Task: estimate the DFT-PBEsol result for Ga$_{2}$InScSe$_{6}$ in R3 (remark: doubtful).
Answer: average electron effective mass 0.08 m₀

Q: What does DFT-PBE give for NbTaScLuO$_{8}$ in P2 (+1.5% biaxial strain in the (010) plane)?
A: The average electron effective mass is 3.62 m₀.

Task: estimate the DFT-PBE result for NaBiHf2O6 in I-42m.
Answer: average electron effective mass 0.47 m₀

Task: estimate the vdW-DF-C09 result for MoWS$_{4}$ in R3m (+2% uniaxial strain along [11-20]).
Answer: average electron effective mass 0.66 m₀

Task: estimate the DFT-PBE result for SiO$_{2}$ in Pna2$_{1}$ (-1.5% biaxial strain in the (001) plane).
Answer: average electron effective mass 0.54 m₀
In the lab, SiO2 (amorphous) shows an electron mass of 0.5 m_e (film, tunnelling effective mass, thermally grown thin oxide, Fowler-Nordheim tunnelling).

Q: What does DFT-PBE give for cubic HfSrO$_{3}$ in Pm$\bar{3}$m?
A: The average electron effective mass is 0.48 m₀.

Q: What does PBE+D3(BJ) give for In$_{4}$TeSe$_{2}$S in R3m (-2.25% biaxial strain in the (0001) plane)?
A: The average electron effective mass is 0.09 m₀.

Q: What does DFT (LDA) give for HfSi5C6 in P3m1?
A: The average electron effective mass is 0.45 m₀.

Task: estimate the GFN1-xTB (tight binding) result for C3Si2 in R3m (+1% biaxial strain in the (0001) plane).
Answer: average electron effective mass 0.62 m₀

Q: What does DFT-PBEsol give for SnGe$_{7}$S$_{2}$Se$_{6}$ in Pm?
A: The average electron effective mass is 0.23 m₀.

Q: What does rev-vdW-DF2 give for NaCO2 in P21/c?
A: The average electron effective mass is 2.52 m₀.

Task: estimate the DFT-PBEsol result for zincblende GaP (+2% biaxial strain in the (110) plane).
Answer: average electron effective mass 0.19 m₀
As measured, GaP (F-43m) has an electron mass of 0.25 m_e (n-type, cyclotron mass, B along [100], pulsed-field cyclotron resonance).

Q: What does DFT-PBEsol give for FeY$_{2}$NaO$_{6}$ in R$\bar{3}$ (+1.5% uniaxial strain along [0001])?
A: The average electron effective mass is 1.57 m₀.

Q: What does WC give for ReTlS$_{4}$ in I4$_{1}$/amd?
A: The average electron effective mass is 0.71 m₀.

Q: What does rev-vdW-DF2 give for Ge$_{4}$SSe$_{2}$Te in Pm (+3.6% uniaxial strain along [100])?
A: The average electron effective mass is 0.36 m₀.

Task: estimate the LAK result for GaB4P5 in Cm (+1.2% biaxial strain in the (001) plane).
Answer: average electron effective mass 0.32 m₀

Task: estimate the DFT-PBEsol result for SnZrPbSrO$_{6}$ in I$\bar{4}$.
Answer: average electron effective mass 0.42 m₀

Q: What does vdW-DF-C09 give for BiZrBaNaO$_{6}$ in F$\bar{4}$3m (+1% biaxial strain in the (001) plane, other dimensions held) (remark: doubtful)?
A: The average electron effective mass is 0.33 m₀.

Q: What does rev-vdW-DF2 give for Ge4SSe3 in Pm (+0.5% biaxial strain in the (001) plane)?
A: The average electron effective mass is 0.25 m₀.

Task: estimate the DFT-r2SCAN result for KLiH2S2 in P-4m2 (at 12 GPa).
Answer: average electron effective mass 0.29 m₀

Task: estimate the DFT-r2SCAN result for Zn2SSe in P3m1.
Answer: average electron effective mass 0.16 m₀

Q: What does DFT (LDA) give for CuBS2 in I-42d?
A: The average electron effective mass is 0.44 m₀.

Task: estimate the DFT-PBEsol result for Li$_{2}$SbNbO$_{6}$ in Amm2 (remark: doubtful).
Answer: average electron effective mass 0.86 m₀

Q: What does PW91 give for Ti$_{3}$HfO$_{8}$ in Cm (-1.5% biaxial strain in the (100) plane) (remark: doubtful)?
A: The average electron effective mass is 2.16 m₀.